Calculated properties

Calculations on rearranged CoFCl2⁺ → CoCl2⁺ + F (gas phase) with ωB97M-V//ωB97X-D3(BJ) (remark: not checked against measurements) yield a dissociation energy at 0 K of 2.75 eV.

Calculations on the gas-phase dissociation TiCpF2⁺ → TiF2⁺ + Cp with ωB97M-V//ωB97X-D3(BJ) (remark: not checked against measurements) yield a dissociation energy at 0 K of 4.12 eV.

With ωB97M-V//ωB97X-D3(BJ), we obtain for the gas-phase dissociation SbCl2(NMe2)⁺ → SbCl(NMe2) + Cl⁺ (remark: not checked against measurements) a dissociation energy at 0 K of 8.36 eV.

With ωB97M-V//ωB97X-D3(BJ), we obtain for the reaction PtO(OH)⁺(g) → Pt(OH)⁺(g) + O(g) (remark: not checked against measurements; unsure, as CCSD(T) disagrees; the double hybrid and the other functionals disagree) a dissociation energy at 0 K of 3.23 eV.

Calculations on the gas-phase reaction CHBr3⁻ → CHBr2 + Br⁻ with ωB97M-V//ωB97X-D3(BJ) (remark: not checked against measurements) yield a dissociation energy at 0 K of 0.30 eV.

Calculations on gas-phase N2 elimination from Cu(N2)⁺ leaving bare Cu⁺ with ωB97M-V//ωB97X-D3(BJ) (remark: not checked against measurements) yield a dissociation energy at 0 K of 1.00 eV.

With ωB97M-V//ωB97X-D3(BJ), we obtain for the gas-phase dissociation WOCl4(SMe2)⁻ → WOCl3(SMe2) + Cl⁻ (remark: not checked against measurements; far from the other functionals) a dissociation energy at 0 K of 2.22 eV.

With ωB97M-V//ωB97X-D3(BJ), we obtain for the gas-phase dissociation AlH2(OEt)⁻ → AlH(OEt) + H⁻ (remark: not checked against measurements) a dissociation energy at 0 K of 2.91 eV.

Calculations on the gas-phase dissociation CoCp(CO)2⁺ → CoCp(CO) + CO⁺ with ωB97M-V//ωB97X-D3(BJ) (remark: not checked against measurements; unsure, as CCSD(T) disagrees; the double hybrid and the other functionals disagree; may be wrong, to judge by measurements) yield a dissociation energy at 0 K of 8.47 eV.

Calculations on gas-phase fragmentation of the GaCl(PH3)⁻ anion to Ga(PH3)⁻ and atomic chlorine with ωB97M-V//ωB97X-D3(BJ) (remark: not checked against measurements) yield a dissociation energy at 0 K of 4.67 eV.

With ωB97M-V//ωB97X-D3(BJ), we obtain for the gas-phase dissociation Htriaz⁻ → CH3CHNNNHCH(CH3)2⁻ + CH3 (parent molecule: 1,3-diisopropyltriazene) (remark: not checked against measurements; more diffuse functions might bind the anion more; the ion is at best metastable) a dissociation energy at 0 K of 1.70 eV.

Calculations on bond cleavage in isolated Ir(SiH3)(CO)2⁻ giving Ir(CO)2 + SiH3⁻ with ωB97M-V//ωB97X-D3(BJ) (remark: not checked against measurements; includes a large, rough spin-orbit shift) yield a dissociation energy at 0 K of 3.08 eV.

With ωB97M-V//ωB97X-D3(BJ), we obtain for Ge(SH)⁺(g) → Ge(g) + SH⁺(g) (remark: not checked against measurements; an atom's spin-orbit lowering may be too small) a dissociation energy at 0 K of 6.43 eV.

With ωB97M-V//ωB97X-D3(BJ), we obtain for the gas-phase dissociation GaMe2(NEt2)⁺ → GaMe(NEt2)⁺ + CH3 (remark: not checked against measurements) a dissociation energy at 0 K of 1.67 eV.

With ωB97M-V//ωB97X-D3(BJ), we obtain for the gas-phase dissociation C2HF3⁻ → CF2=CH + F⁻ (parent molecule: trifluoroethylene) (remark: not checked against measurements; the ion is at best metastable) a dissociation energy at 0 K of 1.25 eV.

With ωB97M-V//ωB97X-D3(BJ), we obtain for the gas-phase dissociation PH2(SMe)⁺ → PH(SMe)⁺ + H (remark: not checked against measurements) a dissociation energy at 0 K of 2.12 eV.

With ωB97M-V//ωB97X-D3(BJ), we obtain for the gas-phase dissociation MoO2Cl2(NMe3)⁻ → MoOCl2(NMe3) + O⁻ (remark: not checked against measurements; a ground state's spin is unsure) a dissociation energy at 0 K of 6.18 eV.

With ωB97M-V//ωB97X-D3(BJ), we obtain for the reaction GaCl(NH3)⁺(g) → Ga(NH3)⁺(g) + Cl(g) (remark: not checked against measurements) a dissociation energy at 0 K of 1.59 eV.

Calculations on the gas-phase dissociation WOI2⁺ → WOI⁺ + I with ωB97M-V//ωB97X-D3(BJ) (remark: not checked against measurements) yield a dissociation energy at 0 K of 3.12 eV.

With ωB97M-V//ωB97X-D3(BJ), we obtain for the gas-phase dissociation Si(CF3)2⁻ → Si(CF3) + CF3⁻ (remark: not checked against measurements) a dissociation energy at 0 K of 3.52 eV.

Calculations on the gas-phase dissociation TaF5(AsH3)⁺ (in loosely held pieces) → TaF5⁺ + AsH3 with ωB97M-V//ωB97X-D3(BJ) (remark: not checked against measurements) yield a dissociation energy at 0 K of 4.16 eV.

Calculations on the gas-phase dissociation HfCl3(OtBu)⁺ → HfCl3 + OtBu⁺ (rearranged) with ωB97M-V//ωB97X-D3(BJ) (remark: not checked against measurements) yield a dissociation energy at 0 K of 1.42 eV.

With ωB97M-V//ωB97X-D3(BJ), we obtain for the reaction BiOCl⁺(g) → BiO⁺(g) + Cl(g) (remark: not checked against measurements) a dissociation energy at 0 K of 1.61 eV.

With ωB97M-V//ωB97X-D3(BJ), we obtain for HC3N⁺ → N⁺ + CHCC in the gas phase (parent molecule: cyanoacetylene) (remark: not checked against measurements) a dissociation energy at 0 K of 11.52 eV.